Computed values

Task: estimate the r²SCAN result for ruthenium monosilicide (RuSi) (Pm3̄m) (in shear on (123) along [11-1], other stresses relaxed).
Answer: volume change (at 1.4% shear strain) 0.0 %, volume change (at 3.5% shear strain) 0.1 %, volume change (at 7% shear strain) 0.5 % and volume change (at 10.5% shear strain) 1.0 %

Task: estimate the r²SCAN result for tantalum disilicide (TaSi₂) (P6₂22) (C40 structure, in tension along [10-10], other stresses relaxed).
Answer: volume change (at 1% tensile strain) 0.7 %, volume change (at 2.5% tensile strain) 1.7 %, volume change (at 5% tensile strain) 3.4 %, volume change (at 7.5% tensile strain) 5.0 %, volume change (at 10% tensile strain) 6.6 % and volume change (at 12.5% tensile strain) 8.2 %

Q: What does r²SCAN give for hafnium disilicide (HfSi₂) (Cmcm) (C49 structure, axes c < a < b, in tension along [100], other stresses relaxed) (remark: past the first instability in r2SCAN)?
A: The volume change (at 25% tensile strain) is 7.8 %.

Q: What does r²SCAN give for aluminum phosphide (AlP) (F4̄3m) (in tension along [111], other stresses relaxed)?
A: The volume change (at 15% tensile strain) is 10.8 %, the volume change (at 17.5% tensile strain) is 13.1 % and the volume change (at 20% tensile strain) is 15.7 %.

Task: estimate the r²SCAN result for sodium chloride (NaCl) (Fm3̄m) (in shear on (110) along [1-10], other stresses relaxed) (remark: past the first instability in r2SCAN).
Answer: volume change (at 20.1% shear strain) 6.9 %, volume change (at 21% shear strain) 7.4 %, volume change (at 22.4% shear strain) 8.3 %, volume change (at 24.5% shear strain) 9.6 % and volume change (at 28% shear strain) 11.8 %

Task: estimate the r²SCAN+rVV10 result for HfS2 (P-3m1) (1T polytype, in shear on (0001) along [-1100], other stresses relaxed) (remark: the indices depend on the axes' setting, which may be turned 180° about c from the usual one).
Answer: volume change (at 1.4% shear strain) 0.0 %, volume change (at 3.5% shear strain) 0.3 %, volume change (at 7% shear strain) 1.1 %, volume change (at 10.5% shear strain) 2.4 %, volume change (at 12.2% shear strain) 3.1 % and volume change (at 14% shear strain) 3.9 %

Task: estimate the r²SCAN result for ordered Al-for-In substitution (1 per 8 In sites) in indium phosphide (InP) (F4̄3m) (neutral In7AlP8 cell of symmetry F-43m, in tension along [111], other stresses relaxed).
Answer: volume change (at 15% tensile strain) 10.4 %, volume change (at 16.3% tensile strain) 11.7 %, volume change (at 17.5% tensile strain) 12.8 %, volume change (at 18.8% tensile strain) 14.3 % and volume change (at 20% tensile strain) 15.7 %

Task: estimate the r²SCAN result for silicon carbide (SiC) (F4̄3m) (in uniaxial strain normal to (100), lateral lattice held) (remark: past the first instability in r2SCAN).
Answer: volume change (at 33% tensile strain) 33.0 %, volume change (at 36% tensile strain) 36.0 %, volume change (at 39% tensile strain) 39.0 % and volume change (at 42% tensile strain) 42.0 %

Q: What does r²SCAN give for ordered Ag-for-Mo substitution (1 per 16 Mo sites) in molybdenum (Mo) (Im3̄m) (neutral Mo15Ag cell of symmetry Pm-3m, in tension along [100], other stresses relaxed)?
A: The volume change (at 1% tensile strain) is 0.4 %, the volume change (at 2.5% tensile strain) is 1.0 %, the volume change (at 5% tensile strain) is 2.0 %, the volume change (at 7.5% tensile strain) is 3.0 %, the volume change (at 10% tensile strain) is 3.7 % and the volume change (at 11.2% tensile strain) is 4.0 %.

Q: What does r²SCAN give for nickel monoaluminide (NiAl) (Pm3̄m) (under a constant hydrostatic tension of 2 GPa, in tension along [100], other stresses relaxed, stress and strain counted from the hydrostatic state)?
A: The volume change (at 30% tensile strain) is 6.5 %, the volume change (at 32.5% tensile strain) is 7.8 %, the volume change (at 35% tensile strain) is 9.1 % and the volume change (at 37.5% tensile strain) is 10.5 %.

Q: What does r²SCAN give for CuI (F-43m) (in tension along [111], other stresses relaxed)?
A: The volume change (at 1% tensile strain) is 0.5 %, the volume change (at 2.5% tensile strain) is 1.1 %, the volume change (at 5% tensile strain) is 2.3 %, the volume change (at 7.5% tensile strain) is 3.5 %, the volume change (at 10% tensile strain) is 4.8 % and the volume change (at 12.5% tensile strain) is 6.4 %.

Q: What does r²SCAN give for ordered Cu-for-W substitution (1 per 16 W sites) in tungsten (W) (Im3̄m) (neutral W15Cu cell of symmetry Pm-3m, in tension along [100], other stresses relaxed)?
A: The volume change (at 13.8% tensile strain) is 4.0 %, the volume change (at 15% tensile strain) is 4.1 %, the volume change (at 16.2% tensile strain) is 4.0 % and the volume change (at 17.5% tensile strain) is 4.0 %.

Task: estimate the r²SCAN result for barium titanate (BaTiO₃) (P4mm) (tetragonal perovskite structure, in shear on (011) along [100], other stresses relaxed) (remark: in r2SCAN the structure is unstable, or nearly so, even before it's strained).
Answer: volume change (at 1.4% shear strain) 0.4 %, volume change (at 1.92% shear strain) 0.5 %, volume change (at 2.4% shear strain) 0.5 %, volume change (at 3.5% shear strain) 0.7 %, volume change (at 7% shear strain) 1.4 % and volume change (at 10.5% shear strain) 2.5 %

Task: estimate the r²SCAN result for ordered S-for-Cu substitution (1 per 16 Cu sites) in copper (Cu) (Fm3̄m) (neutral Cu15S cell of symmetry Im-3m, in tension along [110], other stresses relaxed).
Answer: volume change (at 1% tensile strain) 0.3 %, volume change (at 2.5% tensile strain) 0.6 %, volume change (at 5% tensile strain) 1.1 %, volume change (at 6.2% tensile strain) 1.2 %, volume change (at 7.5% tensile strain) 1.3 % and volume change (at 8.8% tensile strain) 1.4 %

Task: estimate the r²SCAN result for hafnium nitride (HfN) (Fm3̄m) (in shear on (111) along [11-2], other stresses relaxed).
Answer: volume change (at 1.4% shear strain) 0.0 %, volume change (at 3.5% shear strain) 0.1 %, volume change (at 7% shear strain) 0.4 %, volume change (at 10.5% shear strain) 0.9 %, volume change (at 14% shear strain) 1.6 % and volume change (at 17.5% shear strain) 2.5 %

Task: estimate the r²SCAN result for nickel germanide (NiGe) (Pnma) (MnP-type structure, axes b < a < c, in shear on (101) along [010], other stresses relaxed) (remark: the structure may change to another form before the highest stress).
Answer: volume change (at 11.4% shear strain) 1.6 %, volume change (at 12.2% shear strain) 1.8 %, volume change (at 14% shear strain) 2.0 %, volume change (at 17.5% shear strain) 2.4 %, volume change (at 19.9% shear strain) 2.6 % and volume change (at 20.6% shear strain) 2.6 %

Task: estimate the GGA-PBEsol result for iron (Fe) (Im3̄m) (in shear on (123) along [-1-11], other stresses relaxed).
Answer: volume change (at 1.4% shear strain) 0.0 %, volume change (at 3.5% shear strain) 0.0 %, volume change (at 7% shear strain) 0.2 %, volume change (at 10.5% shear strain) 0.5 %, volume change (at 14% shear strain) 0.9 % and volume change (at 17.5% shear strain) 1.3 %

Task: estimate the r²SCAN result for Sn (I41/amd) (white-tin-type structure, in tension along [110], other stresses relaxed).
Answer: volume change (at 15% tensile strain) 5.0 %

Task: estimate the r²SCAN result for beryllium oxide (BeO) (P6₃mc) (wurtzite structure, in tension along [2-1-10], other stresses relaxed) (remark: past the first instability in r2SCAN).
Answer: volume change (at 22.5% tensile strain) 10.7 %, volume change (at 25% tensile strain) 11.5 %, volume change (at 27.5% tensile strain) 12.2 %, volume change (at 30% tensile strain) 12.7 % and volume change (at 32.5% tensile strain) 13.1 %

Task: estimate the r²SCAN result for beryllium telluride (BeTe) (F4̄3m) (in shear on (111) along [-1-12], other stresses relaxed).
Answer: volume change (at 21% shear strain) 0.5 %, volume change (at 24.5% shear strain) 0.9 %, volume change (at 28% shear strain) 1.5 %, volume change (at 29.8% shear strain) 2.2 %, volume change (at 30.6% shear strain) 2.6 % and volume change (at 31.5% shear strain) 3.5 %

Q: What does r²SCAN give for indium oxide (In₂O₃) (Ia3̄) (bixbyite-type structure, in shear on (011) along [11-1], other stresses relaxed)?
A: The volume change (at 21% shear strain) is -0.5 %, the volume change (at 24.5% shear strain) is -0.3 % and the volume change (at 28% shear strain) is 0.6 %.

Q: What does r²SCAN give for tantalum nitride (TaN) (P6̄m2) (WC-type structure, in compression along [0001], other stresses relaxed) (remark: past the first instability in r2SCAN)?
A: The volume change (at 20% compressive strain) is -11.4 %.

Task: estimate the r²SCAN result for zinc sulfide (ZnS) (F4̄3m) (in shear on (111) along [11-2], other stresses relaxed).
Answer: volume change (at 21% shear strain) -1.4 %, volume change (at 24.5% shear strain) -1.8 %, volume change (at 28% shear strain) -2.4 %, volume change (at 31.5% shear strain) -3.1 %, volume change (at 35% shear strain) -3.8 % and volume change (at 38.5% shear strain) -4.5 %

Q: What does r²SCAN give for ruthenium (Ru) (Fm3̄m) (under a constant hydrostatic pressure of 8 GPa, in shear on (111) along [11-2], other stresses relaxed, stress and strain counted from the hydrostatic state)?
A: The volume change (at 1.4% shear strain) is 0.0 %, the volume change (at 3.5% shear strain) is 0.1 % and the volume change (at 7% shear strain) is 0.2 %.

Q: What does r²SCAN+rVV10 give for tin disulfide (SnS₂) (P3̄m1) (1T polytype, in tension along [2-1-10], other stresses relaxed)?
A: The volume change (at 1% tensile strain) is 0.5 %, the volume change (at 2.5% tensile strain) is 1.1 %, the volume change (at 5% tensile strain) is 1.9 %, the volume change (at 7.5% tensile strain) is 2.7 %, the volume change (at 10% tensile strain) is 3.3 % and the volume change (at 12.5% tensile strain) is 4.3 %.

Task: estimate the r²SCAN result for aluminum arsenide (AlAs) (F4̄3m) (under a constant hydrostatic tension of 2 GPa, in shear on (111) along [11-2], other stresses relaxed, stress and strain counted from the hydrostatic state).
Answer: volume change (at 1.4% shear strain) 0.0 %, volume change (at 3.5% shear strain) 0.0 %, volume change (at 7% shear strain) -0.1 %, volume change (at 10.5% shear strain) -0.3 %, volume change (at 14% shear strain) -0.6 % and volume change (at 17.5% shear strain) -1.0 %

Task: estimate the r²SCAN result for hafnium diboride (HfB₂) (P6/mmm) (AlB2-type structure, in shear on (0001) along [1-100], other stresses relaxed) (remark: past the first instability in r2SCAN).
Answer: volume change (at 24.5% shear strain) 6.4 %, volume change (at 28% shear strain) 7.9 % and volume change (at 31.5% shear strain) 9.6 %

Q: What does r²SCAN give for indium arsenide (InAs) (F4̄3m) (in shear on (111) along [1-10], other stresses relaxed)?
A: The volume change (at 21% shear strain) is -1.4 %, the volume change (at 24.5% shear strain) is -2.0 %, the volume change (at 28% shear strain) is -2.7 %, the volume change (at 31.5% shear strain) is -3.5 %, the volume change (at 35% shear strain) is -4.6 % and the volume change (at 38.5% shear strain) is -5.8 %.

Q: What does r²SCAN give for niobium nitride (NbN) (Fm3̄m) (in uniaxial strain normal to (111), lateral lattice held) (remark: in r2SCAN the structure is unstable, or nearly so, even before it's strained)?
A: The volume change (at 36% tensile strain) is 36.0 %, the volume change (at 39% tensile strain) is 39.0 %, the volume change (at 42% tensile strain) is 42.0 %, the volume change (at 45% tensile strain) is 45.0 %, the volume change (at 48% tensile strain) is 48.0 % and the volume change (at 51% tensile strain) is 51.0 %.

Task: estimate the r²SCAN result for scandium trialuminide (Al₃Sc) (Pm3̄m) (L12 structure, in uniaxial strain normal to (110), lateral lattice held).
Answer: volume change (at 18% tensile strain) 18.0 % and volume change (at 21% tensile strain) 21.0 %

Task: estimate the r²SCAN result for CoAl (Pm-3m) (in compression along [111], other stresses relaxed).
Answer: volume change (at 0.8% compressive strain) -0.5 %, volume change (at 2% compressive strain) -1.3 %, volume change (at 4% compressive strain) -2.7 %, volume change (at 6% compressive strain) -4.0 %, volume change (at 8% compressive strain) -5.3 % and volume change (at 10% compressive strain) -6.7 %

Task: estimate the r²SCAN result for tantalum trialuminide (TaAl₃) (I4/mmm) (D022 structure, in shear on (110) along [1-10], other stresses relaxed) (remark: past the first instability in r2SCAN).
Answer: volume change (at 17.5% shear strain) 0.8 %, volume change (at 18.8% shear strain) 0.9 %, volume change (at 21% shear strain) 1.2 % and volume change (at 24.5% shear strain) 1.5 %